When substitutional gallium on the zirconium site (Ga_Zr) in ordered Hf0.5Zr0.5O2 in P21 (ordered phase of the alloy, optimal growth conditions for incorporation, chemical potentials of -3.57 eV (Ga) and -9.04 eV (Zr) relative to their elemental references) is calculated with r²SCAN with HSE06 band edges (remark: not checked against measurements), the defect formation energy at the valence band maximum (q = +1) is 1.34 eV, the defect formation energy at the valence band maximum (q = 0) is 2.51 eV, the defect formation energy at the valence band maximum (q = -1) is 3.44 eV and the defect formation energy E^f for a mid-gap Fermi level is 0.59 eV.